Computed values

1. CuSi₂P₃ in Cc: r2SCAN bulk modulus 105 GPa
2. Ti₂NbSi₂ in P4/mbm: r²SCAN+rVV10 formation energy -0.81 eV/atom
3. NaMg₆GaO₈ in P4/mmm: r2SCAN volume 9.5 Å³/atom
4. La2IrCu3 in Pmmn: r2SCAN calculated band gap 0.00 eV
5. BaCa₂₆(O₂)₂₇ in I4/mmm: r2SCAN net magnetic moment 0.00 μB/atom
6. SiO₂ in C2/m, Oᵢ center: r2SCAN binding energy of one added O atom -2.03 eV, volume that one added O atom takes up -26.5 Å³, change of the cell's net moment with one O atom added 0.00 μB
7. Cu₂HgSiS₄ in Pmn2₁: HSE06 net magnetic moment 0.00 μB/atom
8. ZrNi₃P₂ in C2/m: r2SCAN calculated band gap 0.00 eV
9. Rb2CuF5 in P4/mmm: r2SCAN largest atomic moment 1.15 μB, magnetisation 0.00 T, lead of parallel spins over the best other order -175 meV per magnetic atom
10. L12 TiIr3 in Pm-3m: r2SCAN density 18.16 g/cm³, cohesive energy 7.30 eV/atom, states at Fermi level 0.669 per eV per atom
11. CaAs₂P in C2/m: r2SCAN formation energy -0.69 eV/atom
12. Fe₅Co₆Ge(001) surface in Immm: r2SCAN adsorption energy of O by r2SCAN -0.853 eV
13. La₂O in P3̄m1: r2SCAN density 6.39 g/cm³, cohesive energy 5.50 eV/atom, states at Fermi level 0.461 per eV per atom
14. HgBeTe₂ in I4̄2d: HSE06 calculated least direct gap 1.89 eV, calculated band gap with spin-orbit coupling 1.59 eV
15. ordered Hg₀.₂Zn₀.₈S in R3m: HSE06 complexity factor of the holes in HSE06 1.7, hole mass in HSE06, in the lightest direction 1.09 mₑ, least vertical distance from the holes' band to the next, near its edge, in HSE06 0.03 eV, assured complexity factor of the holes in HSE06 1.7, assured density-of-states mass of the holes in HSE06 2.28 mₑ
16. Li₂SiO₃(010) surface in Cmc2₁: HSE06, as a correction to r²SCAN+rVV10 ionisation energy by HSE06 7.70 eV, electron affinity by HSE06 0.47 eV
17. Cu₃Ga₃Te₄Se₂ in C2, V_Cu[0] center, copper chemical potential at its upper limit: r²SCAN+rVV10 formation energy 0.08 eV
18. Zr₂Ru₅Si₃ in Cmc2₁: r2SCAN elongation of the equilibrium shape 1.05, flatness of the equilibrium shape 1.04, share of the equilibrium shape on its main form of face 17 %, mean surface energy of the equilibrium shape 2.31 J/m², formation energy of a 5 nm particle -0.472 eV per atom, sphericity of the equilibrium shape 0.97
19. Zn2Te3O8 in C2/c: r²SCAN+rVV10 shear modulus 24 GPa, Young's modulus 64 GPa
20. DyCu4Al in P-6m2, interstitial H: r2SCAN (remark: 4f moments left out) binding energy of one added H atom 0.29 eV, volume that one added H atom takes up 1.9 Å³, change of the cell's net moment with one H atom added 0.00 μB
21. CaPd2In in P63/mmc, (10-12) surface: r2SCAN work function 3.60 eV
22. ThNi₅Si₃(001) surface in Cmcm, non-spin-polarized: r2SCAN surface energy 2.11 J/m2
23. Hg4CdSe5 in I-4m2, (001) surface: r2SCAN surface energy 0.15 J/m2
24. ordered Ge₀.₈₇₅Si₀.₁₂₅ in P4̄3m: r2SCAN volume 22.4 Å³/atom